PBEsol gives the step running along the [001] direction on the (110) facet of ruthenium monoaluminide (Pm3̄m, no. 221) (unreconstructed, one layer high, from the vicinal (320) surface with terraces 10.5 Å wide, lowest-energy edge termination in PBEsol at midway chemical potentials, whose least coordinated atom is Al with 8 neighbours, with 0.5 more Al atoms per period than the crystal and its terraces would have, for the Al atom with 8 neighbours within 3.09 Å) an outward displacement from the bulk position normal to the vicinal surface of -0.13 Å and an average relative bond-length change Δd/d_bulk of -2.2 %.
PBEsol predicts that the B step edge (close-packed, triangular microfacet) on the (111) face of scandium trialuminide (L12 structure, unreconstructed, one layer high, from the vicinal (332) surface with terraces 13.3 Å wide, second lowest-energy edge termination in PBEsol at midway chemical potentials, whose least coordinated atom is Sc with 7 neighbours, with 0.33 more Sc atoms per period than the crystal and its terraces would have, mean over the Sc atoms with 9 neighbours within 3.46 Å) has an outward displacement from the bulk position normal to the vicinal surface of -0.02 Å, an average relative bond-length change Δd/d_bulk of -0.4 % and a centre of the occupied d band (εd − EF) of -1.36 eV.
PBEsol gives the step running along the [001] direction on the (110) facet of tungsten silicide (C11b structure, unreconstructed, one layer high, from the vicinal (530) surface with terraces 9.1 Å wide, for the W atom with 6 neighbours within 3.13 Å) an outward displacement from the bulk position normal to the vicinal surface of -0.18 Å, an average relative bond-length change Δd/d_bulk of -3.4 % and a centre of the occupied d band (εd − EF) of -2.21 eV.
PBEsol predicts that the step running along the [11̄0] direction on the (110) facet of wolfram (Im3̄m, no. 229) (unreconstructed, one layer high, from the vicinal (7 7 -2) surface with terraces 11.1 Å wide, for the W atom with 7 neighbours within 3.28 Å) has an outward displacement from the bulk position normal to the vicinal surface of -0.22 Å, an average relative bond-length change Δd/d_bulk of -4.0 % and a centre of the occupied d band (εd − EF) of -2.11 eV.
r2SCAN predicts that the (0 0 1) niobium trialuminide surface (I4/mmm, no. 139) (D022 structure, 17.1 Å slab, relaxed in the 1×1 cell, cut between atomic planes 2.14 Å apart, with Al outermost on one side and Nb and Al on the other, on the side cut with Nb and Al outermost, for the outermost Al atom) (remark: may depend on the slab's thickness) has a z − z_bulk (z along the outward surface normal) of 0.21 Å, a lateral atomic relaxation from the bulk-truncated position of 0.00 Å, a net Bader charge of 0.15 e and a minimum Al-Nb distance of 2.724 Å.
PBEsol gives the step along [001] on the (110) surface of Cu (Fm-3m) (unreconstructed, one layer high, from the vicinal (320) surface with terraces 6.3 Å wide, for the Cu atom with 7 neighbours within 3.03 Å) an outward displacement from the bulk position normal to the vicinal surface of -0.08 Å, an average relative bond-length change Δd/d_bulk of -1.8 % and a centre of the occupied d band (εd − EF) of -2.38 eV.
PBEsol gives the open step along [1-100] on the (0001) surface of Ru (P63/mmc) (unreconstructed, one layer high, from the vicinal (1 1 -2 11) surface with terraces 7.4 Å wide, mean of two alternating steps, mean over the Ru atoms with 8 neighbours within 3.15 Å) an outward displacement from the bulk position normal to the vicinal surface of -0.11 Å, an average relative bond-length change Δd/d_bulk of -1.9 % and a centre of the occupied d band (εd − EF) of -2.70 eV.
PBEsol gives the step along [1-10] on the (110) surface of NiAl (Pm-3m) (unreconstructed, one layer high, from the vicinal (3 3 -1) surface with terraces 8.6 Å wide, lowest-energy edge termination in PBEsol at midway chemical potentials, whose least coordinated atom is Al with 7 neighbours, with 0.5 more Al atoms per period than the crystal and its terraces would have, for the Al atom with 13 neighbours within 2.98 Å) an outward displacement from the bulk position normal to the vicinal surface of 0.08 Å and an average relative bond-length change Δd/d_bulk of 0.0 %.
PBEsol gives the step running along the [010] direction on the (100) facet of aluminium (Fm3̄m, no. 225) (unreconstructed, one layer high, from the vicinal (401) surface with terraces 8.0 Å wide, for the Al atom with 11 neighbours within 3.41 Å) an outward displacement from the bulk position normal to the vicinal surface of -0.03 Å and an average relative bond-length change Δd/d_bulk of -0.2 %.
PBEsol predicts that the step running along the [33̄1] direction on the (110) facet of moly disilicide (C11b structure, unreconstructed, one layer high, from the vicinal (4 3 -3) surface with terraces 7.9 Å wide, mean over the Mo atoms with 8 neighbours within 3.13 Å) has an outward displacement from the bulk position normal to the vicinal surface of -0.10 Å, an average relative bond-length change Δd/d_bulk of -1.3 % and a centre of the occupied d band (εd − EF) of -2.42 eV.
r²SCAN+rVV10 predicts that the (0001) surface of MoS2 (P63/mmc) (2H polytype, 24.9 Å slab, relaxed in the 1×1 cell, cut between atomic planes 3.10 Å apart, with S outermost on both sides, for the outermost S atom) has a z − z_bulk (z along the outward surface normal) of 0.00 Å, a lateral atomic relaxation from the bulk-truncated position of 0.00 Å, a net Bader charge of -0.65 e and a minimum S-Mo distance of 2.404 Å.
r2SCAN predicts that the (-111) surface of Ga2O3 (C2/m) (β-gallia-type structure, axes b < c < a, β = 104°, 16.1 Å slab, relaxed in the 1×1 cell, cut between atomic planes 0.30 Å apart, with O outermost on both sides, for the O atom 0.36 Å below the outermost atom) has a z − z_bulk (z along the outward surface normal) of 0.16 Å, a lateral atomic relaxation from the bulk-truncated position of 0.46 Å, a net Bader charge of -1.26 e and a minimum O-Ga distance of 1.797 Å.
PBEsol predicts that the step running along the [010] direction on the (100) facet of elemental rhodium (Fm3̄m, no. 225) (unreconstructed, one layer high, from the vicinal (301) surface with terraces 5.7 Å wide, for the Rh atom with 11 neighbours within 3.20 Å) has an outward displacement from the bulk position normal to the vicinal surface of 0.02 Å, an average relative bond-length change Δd/d_bulk of -0.7 % and a centre of the occupied d band (εd − EF) of -2.99 eV.
PBEsol gives the step running along [01̄1] that results from misorientation towards (100) on the (211) surface of molybdenum (Im3̄m, no. 229) (unreconstructed, one layer high, from the vicinal (12 5 5) surface with terraces 15.3 Å wide, for the Mo atom with 13 neighbours within 3.25 Å) an outward displacement from the bulk position normal to the vicinal surface of 0.05 Å, an average relative bond-length change Δd/d_bulk of -0.5 % and a centre of the occupied d band (εd − EF) of -2.85 eV.
r2SCAN gives the (101̄1) beryllium surface (P6₃/mmc, no. 194) (15.5 Å slab, relaxed in the 1×1 cell, cut between atomic planes 1.43 Å apart, for the Be atom 2.01 Å below the outermost atom) a z − z_bulk (z along the outward surface normal) of -0.04 Å, a lateral atomic relaxation from the bulk-truncated position of 0.04 Å and a d_min(Be-Be) of 2.192 Å.
r2SCAN gives the (311) surface of MgAl2O4 (Fd-3m) (spinel structure, 14.6 Å slab, relaxed in the 1×1 cell, a cut that shares one atomic plane's atoms between the two sides, with O outermost on both sides, on one of the slab's two faces, for the O atom 1.17 Å below the outermost atom) (remark: may depend on the slab's thickness) a z − z_bulk (z along the outward surface normal) of -0.08 Å, a lateral atomic relaxation from the bulk-truncated position of 0.05 Å, a net Bader charge of -1.64 e and a minimum O-Al distance of 1.811 Å.